Simulation summary

According to DFT-r2SCAN, Rb2As3 (Fmmm, #69) has a bulk elastic modulus of 15 GPa.

According to DFT-r2SCAN, the (21-30) surface of Al5C3N (P63mc) has a surface formation energy of 1.84 J/m².